{"formula": "bare Mo(110)", "case": "reaction Ta(NtBu)(NMe2)3 → C10H26N4Ta* + H* (by C-H scission; Ta(NtBu)(NMe2)3 = (tert-butylimido)tris(dimethylamido)tantalum) at a full inhibitor layer of aniline (bound by aniline → C6H6N* + ½ H2; 2.6 per nm²), 1.54 nm² cell", "xc": "r2SCAN+rVV10", "remark": "an unconfirmed saddle", "net Bader charge of the reacting Mo atom at the TS [e]": 0.18, "net Bader charge of the reacting C atom at the TS [e]": 0.51, "net Bader charge of the reacting H atom at the TS [e]": -0.34}
{"formula": "GaN(0001) with 0.75 ML OH + 0.25 ML H2O on the surface Ga atoms", "case": "reaction O-H* + MoF6 → O-MoF5* + HF, 1.05 nm² surface unit cell", "xc": "r2SCAN+rVV10", "remark": "the polar slab has an unscreened field; the slab has a lower form", "net Bader charge of the reacting Mo atom at the TS [e]": 3.15, "net Bader charge of the reacting F atom at the TS [e]": -0.78}
{"formula": "amorphous SiO2 with 4.1 OH per 100 Å² of surface", "case": "reaction O-H* + MoO2Cl2 → O-MoO2Cl* + HCl at a full inhibitor layer of (dimethylamino)dimethyl(3,3,3-trifluoropropyl)silane (bound by SiMe2(C2H4CF3)(NMe2) + H* → SiC5H10F3* + C2H7N; 2.1 per nm²), 1.45 nm² surface unit cell", "xc": "r2SCAN+rVV10", "remark": "an unconfirmed saddle; one patch of a glass that a learned potential made; the slab has a lower form", "net Bader charge of the reacting Mo atom at the TS [e]": 2.57, "net Bader charge of the reacting Cl atom at the TS [e]": -0.44}
{"formula": "amorphous WO3 with 4.1 OH per nm² (a model of tungsten's native oxide), carrying the product of O-H* + Mo(NMe2)4 → O-Mo(NMe2)3* + HNMe2", "case": "reaction Mo(NMe2)3* + H2 → MoH(NMe2)2* + HNMe2, 1.46 nm² surface unit cell", "xc": "r2SCAN+rVV10", "remark": "one patch of a glass that a learned potential made; the precursor's own reaction is doubtful", "net Bader charge of the reacting Mo atom at the TS [e]": 2.01, "net Bader charge of the reacting N atom at the TS [e]": -1.18}